{"formula": "gallium antimonate", "sg": "No. 88", "xc": "r2SCAN meta-GGA", "total magnetic moment per atom [μ_B/atom]": 0.00}
{"formula": "InTa₃N₆", "sg": "No. 63", "xc": "r2SCAN meta-GGA", "total magnetic moment per atom [μ_B/atom]": 0.00}